compound & space group & method & remark & ΔH$_{mix}$ relative to Zr$_{4}$Ta$_{2}$C$_{5}$ (C2/m) and Zr$_{4}$Ta$_{2}$Si$_{5}$ (C2/m) [meV/atom] \\
\hline
Zr$_{4}$Ta$_{2}$Si$_{3}$C$_{2}$ & C2 & SCAN & doubtful: it includes the strain energy of another functional's geometry & 203.2 \\